crystal, case, theory, remark, result
the gas-phase dissociative ionization e⁻ + Sn(CH2SiMe3)Cl3 → SnCl3 + CH2SiMe3⁺ (rearranged) + 2 e⁻, -, r²SCAN-D4//ωB97X-D3(BJ), not checked against measurements, thermodynamic threshold energy at 0 K 9.26 eV
A-type lanthanum oxide, "titanium–vacancy pair moving on the lanthanum sublattice, path: the lowest for long-range travel within one plane, charge -2", r2SCAN, not checked against measurements, "diffusion barrier at -1.5% volume change under isotropic (hydrostatic) strain 2.170 eV; diffusion barrier at +1.5% volume change under isotropic (hydrostatic) strain 1.828 eV; Em at -2% biaxial (001) in-plane strain 2.204 eV; Em at +2% biaxial (001) in-plane strain 1.719 eV; migration energy at -1% strain under uniaxial stress along [100], most favorable orientation 1.876 eV; migration energy at +1% strain under uniaxial stress along [100], most favorable orientation 1.890 eV"